Simulation summary

r2SCAN gives Ge5 K1 Y4 (No. 63) a D_calc of 5.17 g cm⁻³, an energy above the lowest-energy combination of other phases of 51 meV/atom, an atomisation energy per atom of 4.46 eV atom⁻¹ and a DOS(EF) of 0.47 per eV per atom.

r2SCAN+U gives Mg1 Ni1 O3 (No. 161) a D_calc of 4.77 g cm⁻³ and an energy above the lowest-energy combination of other phases of 178 meV/atom.

r2SCAN+rVV10 predicts that KWO3 (P63/mmc) has a D_calc of 7.00 g cm⁻³, an energy above the lowest-energy combination of other phases of 67 meV/atom, an atomisation energy per atom of 5.90 eV atom⁻¹ and a DOS(EF) of 0.17 per eV per atom.

PBEsol predicts that cubic BaOsO3 has a D_calc of 9.85 g cm⁻³ and a DOS(EF) of 0.66 per eV per atom.

r2SCAN predicts that alpha-AgVO3 has a D_calc of 4.76 g cm⁻³, an energy above the lowest-energy combination of other phases of 6 meV/atom and an atomisation energy per atom of 5.06 eV atom⁻¹. In the lab, AgVO3 (orthorhombic) shows a density of 5200 kg/m³.

r2SCAN predicts that Li2 Nb1 O6 Ta1 (No. 146) has a D_calc of 6.05 g cm⁻³, an energy above the lowest-energy combination of other phases of 2 meV/atom and an atomisation energy per atom of 6.33 eV atom⁻¹.

r2SCAN gives Ga2 Ge1 Nb2 Si1 (No. 63) a D_calc of 7.22 g cm⁻³, an energy above the lowest-energy combination of other phases of 105 meV/atom, an atomisation energy per atom of 4.84 eV atom⁻¹ and a DOS(EF) of 0.37 per eV per atom.

r2SCAN gives Au13 Cu2 (No. 2) a D_calc of 17.68 g cm⁻³, an energy above the lowest-energy combination of other phases of 13 meV/atom, an atomisation energy per atom of 3.49 eV atom⁻¹ and a DOS(EF) of 0.26 per eV per atom.

r2SCAN predicts that Ba4 Nb4 O13 Ti2 (No. 139) (NM calculation) has a D_calc of 6.38 g cm⁻³, an atomisation energy per atom of 6.49 eV atom⁻¹ and a DOS(EF) of 0.149 per eV per atom.

r2SCAN predicts that Cu1 Ni1 Pt2 (No. 123) has a D_calc of 16.00 g cm⁻³, an energy above the lowest-energy combination of other phases of 24 meV/atom, an atomisation energy per atom of 5.11 eV atom⁻¹ and a DOS(EF) of 0.68 per eV per atom.

r2SCAN gives Si1 Zr2 (No. 140) a D_calc of 6.01 g cm⁻³, an energy above the lowest-energy combination of other phases of -46 meV/atom, an atomisation energy per atom of 6.17 eV atom⁻¹ and a DOS(EF) of 0.44 per eV per atom. In experiments on Si1 Zr2 (I4/mcm), the density is 6 g/cm³ (C16).

r2SCAN+rVV10 predicts that Mg3 S1 Se2 (No. 36) has a D_calc of 2.93 g cm⁻³, an energy above the lowest-energy combination of other phases of 31 meV/atom and an atomisation energy per atom of 3.84 eV atom⁻¹.

r2SCAN gives CaSi4O9 (P21) a D_calc of 2.66 g cm⁻³, an energy above the lowest-energy combination of other phases of 54 meV/atom and an atomisation energy per atom of 6.37 eV atom⁻¹.

r2SCAN gives Hf2Se3 (Fddd) a D_calc of 8.78 g cm⁻³, an energy above the lowest-energy combination of other phases of 40 meV/atom, an atomisation energy per atom of 5.49 eV atom⁻¹ and a DOS(EF) of 0.40 per eV per atom.

r2SCAN+rVV10 predicts that Bi2 Hg1 O4 (No. 12) has a D_calc of 9.56 g cm⁻³ and an atomisation energy per atom of 3.44 eV atom⁻¹.

r2SCAN+rVV10 gives Cd1 S1 (No. 12) a D_calc of 4.39 g cm⁻³, an energy above the lowest-energy combination of other phases of 73 meV/atom and an atomisation energy per atom of 2.92 eV atom⁻¹. As measured, Cd1 S1 (P63mc) has a cohesive energy of 132 kcal/mol, or 2.86 eV per atom. As measured, Cd1 S1 (wurtzite, zincblende) has a density of 4.82 g/cm³ (300 K).

r2SCAN gives ordered Mg0.8Zn0.2S (No. 4) a D_calc of 2.44 g cm⁻³, an energy above the lowest-energy combination of other phases of 23 meV/atom and an atomisation energy per atom of 3.81 eV atom⁻¹.

r2SCAN gives Al1 Au1 Re1 Si1 (No. 129) a D_calc of 12.63 g cm⁻³, an energy above the lowest-energy combination of other phases of -32 meV/atom, an atomisation energy per atom of 5.24 eV atom⁻¹ and a DOS(EF) of 0.15 per eV per atom.

r2SCAN+rVV10 gives In2Mo2N3 (P-6m2) a D_calc of 8.19 g cm⁻³, an atomisation energy per atom of 4.97 eV atom⁻¹ and a DOS(EF) of 0.165 per eV per atom.

r2SCAN+rVV10 predicts that Hg3 In2 Pb1 Te8 (No. 81) has a D_calc of 6.96 g cm⁻³, an energy above the lowest-energy combination of other phases of 70 meV/atom and an atomisation energy per atom of 2.43 eV atom⁻¹.

r2SCANh gives Cu1 S16 Tl1 Zn14 (No. 115) a D_calc of 4.43 g cm⁻³ and an energy above the lowest-energy combination of other phases of 15 meV/atom.

r2SCAN predicts that Nb1 Sb4 Ti1 Zn2 Zr8 (No. 121) has a D_calc of 7.50 g cm⁻³, an energy above the lowest-energy combination of other phases of 1 meV/atom, an atomisation energy per atom of 5.01 eV atom⁻¹ and a DOS(EF) of 0.67 per eV per atom.

r2SCAN+rVV10 predicts that O1 Rb1 Te2 Zr2 (No. 164) has a D_calc of 6.26 g cm⁻³, an energy above the lowest-energy combination of other phases of 368 meV/atom, an atomisation energy per atom of 4.86 eV atom⁻¹ and a DOS(EF) of 0.48 per eV per atom.

r2SCAN gives W2Pt4Cu (I4/mmm) a D_calc of 19.45 g cm⁻³, an energy above the lowest-energy combination of other phases of 22 meV/atom, an atomisation energy per atom of 6.36 eV atom⁻¹ and a DOS(EF) of 0.46 per eV per atom.

r2SCAN+U+rVV10 gives Cu1 O6 P2 (No. 15) a D_calc of 3.72 g cm⁻³ and an energy above the lowest-energy combination of other phases of 7 meV/atom.

r2SCAN gives CaSnI4 (P2/m) a D_calc of 4.27 g cm⁻³, an energy above the lowest-energy combination of other phases of -1 meV/atom and an atomisation energy per atom of 2.93 eV atom⁻¹.

r2SCAN+rVV10 predicts that Pb1 Pt1 Th1 (No. 216) has a D_calc of 13.20 g cm⁻³, an energy above the lowest-energy combination of other phases of -57 meV/atom and an atomisation energy per atom of 6.19 eV atom⁻¹.

r2SCAN gives Hf4 O16 Pd1 Zr3 (No. 1) a D_calc of 8.06 g cm⁻³, an energy above the lowest-energy combination of other phases of 38 meV/atom and an atomisation energy per atom of 7.16 eV atom⁻¹.

r2SCAN+rVV10 gives Ag2 Cd1 S4 Si1 (No. 82) a D_calc of 4.58 g cm⁻³, an energy above the lowest-energy combination of other phases of 6 meV/atom and an atomisation energy per atom of 3.64 eV atom⁻¹.

r2SCAN predicts that O4 Ti1 V1 (No. 84) has a D_calc of 3.64 g cm⁻³, an energy above the lowest-energy combination of other phases of 78 meV/atom and an atomisation energy per atom of 6.36 eV atom⁻¹.

r2SCAN+rVV10 gives ordered Mg0.75Hg0.25Te (No. 215) a D_calc of 4.83 g cm⁻³, an energy above the lowest-energy combination of other phases of 10 meV/atom and an atomisation energy per atom of 2.83 eV atom⁻¹.

r2SCAN+rVV10 gives Ba1 P2 Si1 (No. 140) a D_calc of 4.06 g cm⁻³ and an atomisation energy per atom of 4.31 eV atom⁻¹.